Simulation summary

* monoclinic zirconia (space group P2$_{1}$/c), Nb-for-Zr substitution adjacent to an Y-for-Zr substitution, charge -1, spin 1/2, about C1 symmetry, nucleus: Nb with 7 O at 2.01 to 2.28 Å, part of the defect and with the most spin: PBEsol on HSE06 geometries (remark: transition-metal guests' couplings missed their lab check; much of the isotropic part may be the PAW potential's error; the PAW potential put a test molecule's isotropic part far off; the orbital term is left out, and may be large) A$_{iso}$(⁹³Nb) -130 MHz
* bare wurtzite ZnO(10-10), surface O atom (bonded to 2 Zn, and to Cl of the adsorbate; level with the adsorbate-free surface's top heavy atom) beside reacted ClF3 (split into ClF2 (on O and Zn) and F (on Zn)), coverage 0.75 per nm²: r2SCAN on r2SCAN+rVV10 geometries (remark: other products may be lower; less sure, as electrons probably drifted into a level that the hole pulls down) net Bader charge of the core-ionized oxygen atom, core-hole charge included -0.57 e
* zinc-blende cadmium telluride (space group F-43m), Sb-for-Cd substitution, net spin 0 μB at charge +1 and 1 μB at charge 0: r²SCAN (remark: such energies were too low in their lab check) vertical absorption energy for exciting an electron from the defect at charge 0 to the conduction band 0.77 eV, vertical emission energy for radiative hole capture at charge state 0 0.40 eV
* beta-silicon nitride (space group P6$_{3}$/m), Hf-for-Si substitution adjacent to a N monovacancy, on the N site with 3 Si neighbours at a mean 1.73 Å, net spin 1 μB at charge 0 and 0 μB at charge -1: HISS (remark: such values missed their lab check) vertical PL energy, conduction band electron captured by the defect at q = 0 2.37 eV, vertical absorption energy for exciting an electron from the defect at charge -1 to the conduction band 4.01 eV, vertical emission energy for radiative hole capture at charge state -1 2.61 eV, vertical absorption energy for exciting a valence band electron to the defect at charge 0 4.26 eV
* ZrSiO4 (space group I41/amd), vacancy of Zr, net spin 1 μB at charge -3 and 0 μB at charge -4: HSE06 (remark: one charge is never the lowest (negative U); the carrier changes its orbital on the way; such barriers missed their lab check, and real ones can be far lower) classical electron capture barrier at charge -3 from the configuration coordinate diagram 1.70 eV, ΔE$_{b}$ for e⁻ capture (Marcus), initial charge state -3 2.25 eV, Marcus hole-capture barrier, q = -4 0.07 eV
* bare (110)-oriented molybdenum surface, C atom (bonded to H, 2 C and Hf, and to Mo of the surface) of intact adsorbed Hf(MeCp)2Me(OMe), coverage 0.65 per nm²: RPBE ΔSCF on r2SCAN+rVV10 geometries (remark: not checked against measurements; partly dissociated, with a bond stretched by over 18%; at best metastable, as a reacted form is lower) core-level C 1s binding-energy shift (relative to C bonded to H, 2 C and Hf in gaseous Hf(MeCp)2Me(OMe), a mean over 4 such atoms, after adding the adsorbate-free surface's work function) -0.51 eV
* cubic gallium phosphide, Os-for-Ga substitution, charge 0, spin 1/2, about C3v symmetry, nucleus: Os with 4 P at 2.27 to 2.30 Å, part of the defect and with the most spin: HSE06 (remark: transition-metal guests' couplings missed their lab check; much of the isotropic part may be the PAW potential's error; the PAW potential made test molecules' isotropic parts too large; the orbital term is left out, and may be large; the isotropic part lacks core polarization; in a test radical the isotropic part was over 25% off the all-electron value) ¹⁸⁹Os isotropic hyperfine coupling constant -106 MHz
* Nb_5 adsorbed on pristine CoSi$_{2}$(111) with an outermost Si-Co-Si trilayer: r2SCAN+rVV10 (remark: this method missed its lab check; reactions weren't searched for, so a lower one may exist) energy difference E(surface bonds broken) − E(lowest intact form) -0.29 eV
* first intermediate in the aqueous cleavage of the Si-Si bond of SiH2(NH2)-SiH3 (a cluster model of silicon-rich nitride) by HF2⁻, 3 further explicit waters, etchant at 1 mol/L, associative path; at this point: adduct: ωB97M-V/SMD//B3LYP-D4 Wiberg bond index of the Si–Si bond to the leaving group 0.97, intrinsic atomic orbital (IAO) charge on the Si center 0.85 e, leaving-silicon IAO charge 0.34 e, bond order (Wiberg) of the new Si–F linkage 0.41
* one F atom on a suspended h-BN monolayer with a V_B whose 3 rim atoms are O-substituted, where it lands: HSE06-D3(BJ) on r2SCAN+rVV10 geometries total magnetic moment μ$_{tot}$ (spin contribution) 1 μB, calculated occupied–unoccupied gap at the Brillouin-zone centre (71-atom periodic sheet) 0.59 eV
* reaction Rh(hfac)(CO)2* → Rh(hfac)(CO)* + CO* on Rh(100), hfac: hexafluoroacetylacetonate: harmonic transition-state theory on rev-vdW-DF2 (remark: this method missed its lab check on barriers) log₁₀ of the forward rate constant k$_{f}$ (s⁻¹) at 200 °C 10.6, log₁₀ of the forward rate constant k$_{f}$ (s⁻¹) at 300 °C 11.0, log₁₀ of the forward rate constant k$_{f}$ (s⁻¹) at 400 °C 11.3, base-10 logarithm of the per-site reverse rate constant in s⁻¹ at 300 °C and unit coverages 9.6, log10 of the reactive sticking coefficient at 300 °C 0.0
* the aqueous cleavage of the Zr-O bond of Zr(OH)3-OZr(OH)3 (a cluster model of ZrO2) by HF2⁻, 2 further explicit waters, etchant at 1 mol/L, a path on which the metal first binds the new group: ωB97M-V/SMD//B3LYP-D4 (remark: this method missed its lab check; the change with temperature is unreliable; the metal has fewer neighbors than in many solids, so may react far more easily than its film; the metal may hold too few waters; ωB97M-V's barriers on metals are below measured ones; forms with a further bridge, which can be much lower, were left out) maximum Gibbs energy rise from the reactants or any minimum to a later transition state at 80 °C 62.3 kJ mol⁻¹, common logarithm of the transition-state theory (TST) rate per bond per second in 1 molar etchant at 80 °C 3.7
* a-InGaZnO (In:Ga:Zn = 1:3:6), O atom (neighbours Ga at 1.84 Å (which has 4 O), Zn at 1.87 Å (4 O), Ga at 1.93 Å (3 O); 2.63 Å from the defect) at an O vacancy holding one H (charge -1; as H on metal; the missing O was bonded to 2 Ga and 2 Zn; nearest metals Zn at 1.8 Å, Zn at 2.2 Å, Ga at 2.7 Å, Ga at 3.1 Å and Ga at 3.4 Å): HSE06 on r2SCAN geometries (remark: such values missed their lab check; a learned potential made the glass; it may ionize in a larger cell; metals trap two of the electrons, and in HSE06 such forms are almost never as stable as charge +1) C_Q (e²qQ/h) of ¹⁷O 4.35 MHz, electric-field-gradient (EFG) asymmetry η 0.60
* bare Ir(111), surface Ir atom (bonded to 9 Ir, and to Ti and I of the adsorbate; 0.1 Å above the adsorbate-free surface's top heavy atom; one of 3 alike) beside intact adsorbed TiI4, coverage 0.98 per nm²: PBEsol ΔSCF on r2SCAN+rVV10 geometries (remark: its lab check passed, but had no case like this; partly dissociated, with a bond stretched by over 18%; at best metastable, as a reacted form is lower) BE(Ir 4f7/2) relative to the Fermi edge with single-line experimental calibration 60.50 eV, Ir 4f7/2 relative binding energy (substrate line set to zero) -0.31 eV
* Si$_{0.5}$Ge$_{0.5}$(100)-(2×1) with the dangling bond of every dimer atom saturated by one H, Al atom (in AlCl2; bonded to 2 Cl, and to Si of the surface) of the adsorbed product of the step Si-H* + AlCl3 → Si-AlCl2* + HCl, coverage 0.82 per nm²: r2SCAN on r2SCAN+rVV10 geometries (remark: one random arrangement of the alloy; the product may have lower forms) Bader effective charge of aluminum in the ground state 2.12 e, net Bader charge of the core-ionized aluminum atom, core-hole charge included 1.34 e, core-hole-induced increase in the adsorbate's Bader electron count (overestimates CT) 1.35
* hydroxyl-free, siloxane-reconstructed α-quartz SiO$_{2}$(0001) surface, Si atom (in C3H9Si; bonded to 3 C, and to O of the surface) of the adsorbed product of the step SiMe3(NMe2) → SiMe3* + NMe2*, coverage 0.70 per nm²: PBEsol ΔSCF on r2SCAN+rVV10 geometries (remark: not checked against measurements; the product may have lower forms) E$_{B}$(Si 2p3/2) − E$_{B}$(Si 2p3/2, Si bonded to N and 3 C in SiMe3(NMe2) gas) 0.56 eV
* Ge(110) with one H on every top Ge atom after H→Cl exchange of 4.4 per nm², reaction H(surface) + HCl(g) → Cl(surface) + H2(g), 1.36 nm² cell: RPBE//r2SCAN+rVV10 (remark: r2SCAN+rVV10 missed its lab check on metals) average ΔE of reaction over the coverage range from zero to the present coverage -0.41 eV, incremental reaction energy, averaged from 2.2 per nm² up to this coverage -0.36 eV
* C in place of O with additional H near the interface of amorphous SiO$_{2}$ atop amorphous InGaZnO$_{4}$ in model 2, 6.6 Å into the amorphous InGaZnO4 from interface 1: HISS (remark: one site in one model; not checked against measurements) hydrogen binding energy (positive when bound, relative to the free atom) for a charge-conserving reaction at q = -1 3.79 eV, energy gain on capture of a free H atom (positive if bound), Fermi level at the a-InGaZnO$_{4}$ conduction band minimum 2.96 eV
* InMe3 adsorbed on bare Cu(110), coverage 0.93 per nm², reacted: split into InCH3 (on Cu) and 2 × CH3 (on Cu), 2 In-C bonds opened: r2SCAN+rVV10 change in nonlocal dispersion energy on adsorption -0.56 eV
* hydroxylated monoclinic HfO$_{2}$(-111) surface (2.3 terminal OH/nm², 2.3 bridging OH/nm²), Hf atom (in C8H19HfO3; bonded to 3 O, and to 2 O of the surface) of the adsorbed product of the step O-Hf(OtBu)3* + H2O → O-Hf(OH)(OtBu)2* + tBuOH (earlier: Hf(OtBu)4 binds at O-H and loses OtBu as tBuOH), coverage 0.76 per nm²: r2SCAN+rVV10 (remark: the product may have lower forms) distance from Hf to its nearest bonded O neighbour 1.94 Å, longest Hf-O bond distance 2.07 Å, d$_{min}$(Hf_ads–O_surf) 1.91 Å, d$_{max}$(Hf–O_surf) 2.14 Å, height relative to the topmost heavy atom of the surface before adsorption 0.8 Å
* 4H-SiC (space group P63mc), Cr on C's site, 4H polytype, quasi-cubic (k) C site, neutral, 2 unpaired electrons, Cr relaxed off the site, like an interstitial beside a vacancy: PBEsol (remark: from a small supercell, whose images affect the defect strongly) Cr–Si distance for the 3 nearest Si atoms among the neighbors of Cr and of its initial site 2.15 Å, spring constant for stretching between chromium and each of the 3 closest silicon atoms adjacent to it or to its initial position 14.6 eV/Å², closest Cr···C contact distance among C atoms adjacent to Cr or to its site before relaxation 2.22 Å, Cr–C bond-stretching force constant (closest C atom among the neighbours of Cr and of its original site) 5.0 eV/Å², d(Cr–C) for the 2nd–3rd closest C neighboring Cr or its starting site 2.25 Å, longitudinal force constant between Cr and each of the 2nd to 3rd nearest C atoms neighboring it or its starting site 3.8 eV/Å²
* 5-layer stack of H-MoTe2 in AbA CaC BcB CaC AbA stacking, sites lettered from the bottom, anions in capitals: r2SCAN+rVV10 out-of-plane distance between the interfacial atomic planes of layers 1 and 2 from the bottom 3.567 Å, out-of-plane distance between the interfacial atomic planes of layers 2 and 3 from the bottom 3.560 Å, out-of-plane distance between the interfacial atomic planes of layers 3 and 4 from the bottom 3.560 Å, out-of-plane distance between the interfacial atomic planes of layers 4 and 5 from the bottom 3.567 Å
* wurtzite gallium nitride (space group P6$_{3}$mc), B-for-Ga substitution adjacent to a Li-for-Ga substitution, charge -1, spin 1/2, about C1 symmetry, nucleus: Ga with 4 N at 1.92 to 2.02 Å, 2.02 Å from the atom with the most spin: PBEsol on HSE06 geometries nuclear quadrupole coupling constant (NQCC) of gallium-69 16.0 MHz, net spin within the atom's Voronoi cell -0.002 electrons
* indium zinc oxide (amorphous, 5 In per 1 Zn), In atom (neighbours O at 2.12, 2.15, 2.19, 2.20, 2.22 and 2.26 Å; nearest metal Zn at 2.89 Å), defect-free, quenched sample 7: r2SCAN ΔSCF (remark: not checked against measurements; a learned potential made the glass) ΔE$_{B}$(In 3d) with respect to the pristine-film In average -0.31 eV
* gas-phase protolysis Cu(dmap)2 + (CH3)2NNH2 → Cu(CH3N(CH3)NH)(dmap) + Hdmap, Hdmap: 1-dimethylamino-2-propanol, dmap: 1-dimethylamino-2-propoxide: ωB97X-D3(BJ) S(products) − S(reactants) at 298 K and 1 bar 36.6 J/(mol K), ΔZPVE from reactants to products -5.3 kJ mol⁻¹
* a-InGaZnO (In:Ga:Zn = 2:1:1), O atom (of a hydroxyl; neighbours Ga at 1.87 Å (which has 4 O), In at 2.17 Å (6 O); H at 0.983 Å; 0.98 Å from the defect) at interstitial H (charge +1; as a hydroxyl; nearest metals Ga at 2.3 Å, In at 2.6 Å, In at 2.8 Å, Ga at 3.1 Å and In at 3.2 Å), 1 eV broadening, energy scale calibrated to ZnO's measured peak: r2SCAN with a full core hole (remark: not checked against measurements; a learned potential made the glass; includes a lasting rearrangement of the glass) peak photoabsorption cross section in the single-peaked O K-edge spectrum 1.47 Mb
* bare Al(111), surface Al atom (bonded to 9 Al, and to N of the adsorbate; 0.1 Å above the adsorbate-free surface's top heavy atom; one of 2 alike) beside the adsorbed product of the step NH3 → NH2* + H* (NH3 dissociates at a bond to H), coverage 0.91 per nm²: RPBE ΔSCF on r2SCAN+rVV10 geometries (remark: its lab check passed, but had no case like this; the product may have lower forms) BE(Al 2p3/2) relative to the Fermi edge with single-line experimental calibration 73.05 eV, Al 2p3/2 relative binding energy (substrate line set to zero) 0.41 eV
* luzonite Ga3AlAs4 (space group P-43m), Br on As's site, an ordered alloy: r²SCAN nearest-neighbour Br–Al distance, charge state +2 2.59 Å, distance of the Br atom from the lattice site, charge +2 0.05 Å, nearest-neighbour Br–Al distance, charge state 0 2.51 Å, distance of the Br atom from the lattice site, charge 0 0.08 Å
* solid Cr(C10H21O)3O (C10H21O has SMILES CC(C)(C)C(C)([O-])C(C)(C)C), molecular crystal, space group C2/c, 4 formula units per primitive cell: rev-vdW-DF2 (remark: this method missed its lab check on differences between like compounds; this functional's sublimation energies depend on the pseudopotentials) static sublimation energy without vibrational contributions 162.0 kJ mol⁻¹, approximate solid-to-gas enthalpy change at 298 K (static energy change − 2RT) 157.0 kJ mol⁻¹, energy cost of breaking up the lattice into free molecules without geometry relaxation 167.2 kJ mol⁻¹, monomer relaxation energy E(optimized) − E(crystal geometry) -5.2 kJ mol⁻¹
* SiH$_{2}$I$_{2}$* → SiHI$_{2}$* + H* on I-precovered, Si-terminated Mo$_{3}$Si(110) (5.9 I/nm²), 1.35 nm² cell: optB88-vdW//rev-vdW-DF2 (remark: the same calculation in rev-vdW-DF2 missed its lab check on clean surfaces' barriers; the layer rearranges into a higher form than its reference, and a lower one may exist; it binds differently on the clean surface) change in transition-state energy from the clean surface, with both energies relative to the gas 2.32 eV
* interstitial O near the interface of amorphous Al2O3 on amorphous InGa3Zn2O8, 5.8 Å into the amorphous InGa3Zn2O8 from interface 1, bonded to 1 O at charge +2, bonded to 1 Ga + 2 In + 1 Zn at charge -2: HISS (remark: one site in one model; the defect moves or rebonds away from this site; the same calculation in HSE06 missed its lab check) ε(+1/0) − E$_{VBM}$, a-InGa$_{3}$Zn$_{2}$O$_{8}$ 1.53 eV
* TiN(100) (clean surface), Cl atom (bonded to Sn, and to Ti of the surface; one of 4 alike) of intact adsorbed SnCl4, coverage 0.86 per nm²: r2SCAN on r2SCAN+rVV10 geometries Bader effective charge of chlorine in the ground state -0.69 e, net Bader charge of the core-ionized chlorine atom, core-hole charge included -0.03 e, core-hole-induced increase in the adsorbate's Bader electron count (overestimates CT) 0.42